DFT results

wolframite-type MgWO4 [#13], Y on the Mg site (Y_Mg), 1 in 4 / GGA-PBEsol / net spin magnetic moment per cell 1 μB
SrCaNI [R3m], neutral Ca interstitial, 28-atom cell / SOGGA / net spin magnetic moment per cell 1.927 μB / maximum site-projected spin moment 0.217 μB
alpha-PbO2-type SnO2 [#60], Mo on the Sn site (Mo_Sn), 1 in 8 / r2SCAN+D3(BJ) / net spin magnetic moment per cell 2 μB / maximum site-projected spin moment 1.225 μB
monoclinic Cd3O2S [#9], As on the S site (As_S), 1 in 6 / LDA / net spin magnetic moment per cell 0.936 μB / maximum site-projected spin moment 0.410 μB
tetragonal AgInS2, Zr on the Ag site (Zr_Ag), 1 in 10 / HLE16 (remark: doubtful: the moment doesn't fit the electron count, so bands are partly filled on this k-mesh) / net spin magnetic moment per cell 2.041 μB / maximum site-projected spin moment 1.360 μB
orthorhombic AgRhGeS4 [#74], neutral vacant Ge site (Va_Ge), 28-atom cell / r2SCAN+rVV10 (remark: doubtful) / net spin magnetic moment per cell 1.907 μB
orthorhombic KSn2I5 [#69], Al on the Sn site (Al_Sn), 1 in 8 / mTASK / net spin magnetic moment per cell 1 μB / maximum site-projected spin moment 0.286 μB
wurtzite-stannite MgCu2SiSe4, Sb on the Se site (Sb_Se) (site 1 of 3), 1 in 16 / GGA-PBEsol (remark: doubtful: the moment doesn't fit the electron count, so bands are partly filled on this k-mesh) / net spin magnetic moment per cell 0.636 μB / maximum site-projected spin moment 0.093 μB
orthorhombic Sc3Ga3Al2N8 [#35], neutral vacant Ga site (Va_Ga) (site 2 of 2), 32-atom cell / LDA (remark: doubtful: the moment doesn't fit the electron count, so bands are partly filled on this k-mesh) / net spin magnetic moment per cell 1.422 μB / maximum site-projected spin moment 0.487 μB
ilmenite-type ZnTiO3 [R-3], Co substituting for Zn, 1 in 8 / r²SCAN / net spin magnetic moment per cell 2.998 μB / maximum site-projected spin moment 2.661 μB
Li4SrBi2 [R-3m], neutral Bi vacancy, 49-atom cell / r²SCAN (remark: doubtful) / net spin magnetic moment per cell 0.250 μB / maximum site-projected spin moment 0.012 μB
trigonal Na3MoCl6 [#163], Nb on the Mo site (Nb_Mo), 1 in 4 / LDA / net spin magnetic moment per cell 11 μB / maximum site-projected spin moment 2.497 μB
monoclinic ZrO2 [#12], neutral vacant Zr site (Va_Zr) (site 2 of 2), 36-atom cell / r²SCAN (remark: doubtful: two programs disagree under PBEsol) / net spin magnetic moment per cell 4 μB / maximum site-projected spin moment 0.806 μB
cubic MnCo2Sn [#225], Bi on the Sn site (Bi_Sn), 1 in 8 / BEEF-vdW (remark: doubtful) / net spin magnetic moment per cell 41.18 μB
monoclinic Sr2AuBiO6 [#12], neutral vacant Au site (Va_Au), 50-atom cell / TASK / net spin magnetic moment per cell 3 μB / maximum site-projected spin moment 0.596 μB
rhombohedral Cd2HgSe3 [#146], Au on the Cd site (Au_Cd) (site 1 of 2), 1 in 8 / LDA (remark: doubtful) / net spin magnetic moment per cell 0.001 μB / maximum site-projected spin moment 0.000 μB
tetragonal FeRh2Pt [#123], neutral vacant Rh site (Va_Rh), 32-atom cell / HSE06 (remark: doubtful) / net spin magnetic moment per cell 36.32 μB
cubic Zn4B6O13 [#217], Cu on the Zn site (Cu_Zn), 1 in 8 / PBEsol+SOC / net spin magnetic moment per cell 0.988 μB / maximum site-projected spin moment 0.613 μB / magnitude of the largest atomic orbital magnetic moment 0.102 μB
Na2H4NiSe2O10 [P-1], Nb substituting for Se, 1 in 4 / r²SCAN / net spin magnetic moment per cell 3 μB / maximum site-projected spin moment 1.696 μB
monoclinic MgTiTa2O8 [#5], neutral Ti-on-Ta antisite defect (Ti_Ta) (8-fold site), 24-atom cell / r²SCAN / net spin magnetic moment per cell 1 μB / maximum site-projected spin moment 0.128 μB
akimotoite (MgSiO3) [R-3], Fe substituting for Si, 1 in 14 / GGA-PBEsol / net spin magnetic moment per cell 2 μB / maximum site-projected spin moment 1.632 μB
SrPdF6 [R-3], neutral Sr interstitial, 32-atom cell / r2SCAN+rVV10 / net spin magnetic moment per cell 2 μB / maximum site-projected spin moment 1.447 μB
Cd3Zn5S4Te4 [P3m1], Bi substituting for Te (site 4 of 4), 1 in 12 / GGA-PBEsol (remark: doubtful: the moment doesn't fit the electron count, so bands are partly filled on this k-mesh) / net spin magnetic moment per cell 0.762 μB / maximum site-projected spin moment 0.154 μB
4H-SnS2, Ca on the Sn site (Ca_Sn), 1 in 8 / r2SCAN-L (remark: doubtful) / net spin magnetic moment per cell 1.107 μB / maximum site-projected spin moment 0.119 μB